Calculated properties

Crystal & Symmetry & System & Theory & Remark & Result \\
\hline
amorphous Si$_{3}$N$_{4}$, surface groups: 4.3 NH$_{2}$/nm² + 4.3 NH/nm² & - & reaction N-H* + Ru(tmm)(CO)3 → N-Ru(CO)3(tmm·H)* (Ru(tmm)(CO)3 = tricarbonyl(trimethylenemethane)ruthenium) at a full inhibitor layer of butanal (bound by butanal → C4H8O*; 0.9 per nm²), slab cell with a surface area of 1.16 nm² & optB88-vdW//r²SCAN+rVV10 & not checked against measurements; from a constrained structure, not a true saddle; its edge-sharing tetrahedra may be unusually reactive; one patch of a glass that a learned potential made; the slab has a lower form; the true top may be higher & ΔE$_{TS}$ (vs. separated reactants) 0.01 eV; E$_{a}$ from the adsorbed state 0.92 eV; TS energy on the inhibited surface relative to that on the uninhibited surface, each at its best site -0.12 eV \\
Ca and Hf co-doped wurtzite GaN (16.7% and 16.7% of cation sites, respectively) & - & zero stress, one Ga$_{32}$Ca$_{8}$Hf$_{8}$N$_{48}$ special quasirandom structure (SQS) & LDA & not checked against measurements & stiffened longitudinal acoustic velocity along c 6.10 km/s \\
N(CH$_{3}$)$_{2}$ ligand loss, Al(N(CH$_{3}$)$_{2}$)(CH$_{3}$)* → Al(CH$_{3}$)* + N(CH$_{3}$)$_{2}$*, on the Al/Sc-terminated (111) face of Al$_{3}$Sc & - & - & rev-vdW-DF2 & this method missed its lab check; the saddle has no imaginary mode on a rigid slab & E$_{TS}$ − E$_{IS}$, with the adsorbed reactant as initial state 0.72 eV \\
sigma-5 (210)[001] symmetric tilt grain boundary in fcc Ir with Ag impurity & - & A = 0.83 nm² per solute & PBEsol & only its sign in r2SCAN was checked against measurements; the fracture surfaces are metastable & Rice-Wang change in cleavage work per impurity atom (negative when embrittling), impurity at its minimum-energy site on either cleaved surface -1.43 eV \\
clean TiN(100) & - & (2,4-dimethylpentadienyl)(ethylcyclopentadienyl)ruthenium adsorbed on a full inhibitor layer of trimethoxy(propyl)silane (bound by Si(nPr)(OMe)3 → SiC5H13O2* + CH3O*; 1.7 per nm²), at a gas pressure of 10 Pa, in a 1.78 nm² simulation cell & transition-state theory on r²SCAN+rVV10 & not checked against measurements; its electronic state is in doubt; with estimated vibrations & log10(equilibrium coverage) of the molecularly adsorbed species at 250 °C, as a fraction of sites and with reactions neglected -9.6 \\
titanium monophosphide & P6$_{3}$/mmc & r2SCAN-relaxed structure & PBEsol & - & areal ballistic conductance for transport normal to the (0001) plane 0.270 ×10¹⁵ S/m²; areal ballistic conductance for transport normal to the (10$\bar{1}$0) plane 0.346 ×10¹⁵ S/m²; areal ballistic conductance for transport normal to the (11$\bar{2}$0) plane 0.355 ×10¹⁵ S/m²; areal ballistic conductance for transport normal to the (10$\bar{1}$1) plane 0.344 ×10¹⁵ S/m² \\
antiparallel bilayer of BN in Ab Cb stacking & - & stacking notation starts at the bottom, capitals mark anions & r²SCAN+rVV10 & not checked against measurements & valence band edge E$_{v}$ relative to the upper vacuum level (at fractional position 0.98 along the line from Γ to K) -6.066 eV; contribution of layer 1 from the bottom to the valence band maximum 50 %; contribution of layer 2 from the bottom to the valence band maximum 50 %; conduction band edge at K with respect to the vacuum level above the slab -1.247 eV; CBM weight on layer 1 from the bottom 50 %; CBM weight on layer 2 from the bottom 50 % \\
Cl–Si(100)(2×1) with one Si–Cl bond per dimer atom & - & surface Si atom (bonded to Cl and 2 Si, and to C of the adsorbate; 1.9 Å below the adsorbate-free surface's top heavy atom) beside reacted HCOOH (inserted into a surface Si-Si bond), coverage 0.85 × 10¹⁴ cm⁻² & r²SCAN+rVV10 & other products may be lower & internuclear distance of the silicon-chlorine bond 2.04 angstrom; length of the shortest silicon–silicon bond 2.33 angstrom; longest Si–Si bond length 2.35 angstrom; surface–adsorbate Si–C bond length 1.90 angstrom \\
gaseous [WCl5]2 & - & - & ωB97M(2)//PBE0-D3(BJ) & a ground state's spin is unsure & triplet → BS singlet spin-state energy ΔE 0.8 kJ mol⁻¹ \\
adsorbed TiCl$_{4}$ on clean TiC(100) & - & undissociated, 0.82 molecules/nm² & rev-vdW-DF2 & - & shortest bond from adsorbate Ti to surface C 1.96 angstrom \\
the reaction HI* → H* + I* on Al/Ni-terminated NiAl(110) precovered with 4.3 I per nm² & - & 0.94 nm² cell & r²SCAN+rVV10//rev-vdW-DF2 & the same calculation in rev-vdW-DF2 missed its lab check on clean surfaces' barriers; any barrier to entering the layer is left out; the top lies below the separated reactants or products & transition-state energy relative to the gas-phase reactant -0.29 eV \\
uncovered (111) face of rhodium & - & surface Rh atom (bonded to 9 Rh, and to C of the adsorbate; 0.1 Å above the adsorbate-free surface's top heavy atom) beside reacted ZnEt2 (split into C2H5Zn (on Rh) and C2H5 (on Rh)), coverage 1.01 × 10¹⁴ cm⁻² & PBEsol ΔSCF on r²SCAN+rVV10 geometries & its lab check passed, but had no case like this; other products may be lower & Rh 3d5/2 binding energy (referenced to the Fermi level, calibrated to one measured line) 307.03 eV; Rh 3d5/2 CLS relative to the substrate component -0.19 eV \\
Mo_Si defect 3.1 Å beneath the Ni-terminated (100) surface of δ-Ni$_{2}$Si & - & b < a < c setting & r²SCAN+rVV10 on rescaled rev-vdW-DF2 geometries & the same calculation in rev-vdW-DF2 missed its lab check on pure metals; reference state: metastable, as a structure with a displaced host atom lies lower & solute segregation energy (zero at the corresponding site 3.5 Å deep, negative where this site is more stable) 0.08 eV \\
amorphous Al$_{2}$O$_{3}$ surface bearing 7.2 OH groups per nm² & - & reaction Ru(tmm)(CO)3 → Ru(tmm)(CO)2* + CO (Ru(tmm)(CO)3 = tricarbonyl(trimethylenemethane)ruthenium) at a full inhibitor layer of ethanol (bound by EtOH + OH* → C2H5O* + H2O; 5.4 per nm²), at a gas pressure of 10 Pa, in a 1.11 nm² simulation cell & transition-state theory on optB88-vdW//r²SCAN+rVV10 & not checked against measurements; from a constrained structure, not a true saddle; one patch of a glass that a learned potential made; the slab has a lower form; with estimated vibrations & lg(k/s⁻¹) for the reaction starting from the adsorbed state, 250 °C -34.9 \\
HfCoAs & Pnma & after r2SCAN structural relaxation, unit cell with b < a < c & PBEsol + Boltzmann transport with a constant mean free path & the same calculation in r2SCAN missed its lab check; its Fermi surface is small, so slight doping could change this greatly & ordinary Hall coefficient for B ∥ a and ω$_{cτ}$ ≪ 1 at 295 K (R$_{H}$ < 0 for electrons) -207 ×10⁻¹⁰ m³/C; ordinary R$_{H}$ at 295 K (H ∥ b, low-field limit, negative if electron-like) -2.83 ×10⁻¹⁰ m³/C; 295 K low-field ordinary Hall coefficient (B along c, electrons negative, holes positive) 162 ×10⁻¹⁰ m³/C; direction-averaged ordinary low-field Hall coefficient R$_{H}$ at 295 K (negative for electrons) -16.1 ×10⁻¹⁰ m³/C \\
an isolated pair of neutral Os and Au atoms & - & lowest electronic state found, spin-unrestricted & scalar-relativistic r²SCAN & - & number of excess majority-spin electrons at a distance of 1 Å 3; number of excess majority-spin electrons at a distance of 1.1 Å 3; number of excess majority-spin electrons at a distance of 1.2 Å 3; number of excess majority-spin electrons at a distance of 1.3 Å 1; number of excess majority-spin electrons at a distance of 1.4 Å 1; number of excess majority-spin electrons at a distance of 1.5 Å 3 \\